Calculated properties

Crystal	System	Functional	Remark	log10 of the probability of reaction per impinging gas molecule at 300 °C, provided the layer does not block it
reaction Ru(CH2CHCHCH2)(PhEt)* → Ru(CH2CHCHCH2)* + PhEt* on Ru(0001) precovered with 7.5 NH per nm²	1.59 nm² cell, PhEt: ethylbenzene	harmonic transition-state theory on RPBE//rev-vdW-DF2	the saddle is mainly another motion than the bond's breaking; may be too fast, as any rise to the separated fragments isn't counted	-31.8